At the HSE06@PBE level, Zr3Si3N8 (Pm) (same cell size and shape as Ge3Si3N8) shows a computed direct gap Eg,dir of 3.353 eV.